First-principles data

| formula | space group | case | observed | functional | result |
|---|---|---|---|---|---|
| GaSc<sub>3</sub>O<sub>6</sub> | #146 | under biaxial strain of -1% in the (0001) plane | - | rev-vdW-DF2 | CBM effective mass 1.76 m₀ |
| AuCuSn<sub>2</sub> | #164 | - | - | MS2 | D(E) averaged from about 0.4 eV below to about 0.4 eV above E<sub>F</sub> 0.322 states/eV per atom |
| 3C-SiC | - | uniaxial strain ∥ [001]: +2.4% | unstrained SiC (3C, F-43m): smallest direct gap = 6.0 eV (298 K) | PBE0 | calculated lowest direct band-gap energy E<sub>dir</sub> 6.498 eV |
| SiGe7 | P3m1 | - | - | DFT-LDA | E<sub>f</sub> 0.01 eV atom⁻¹ |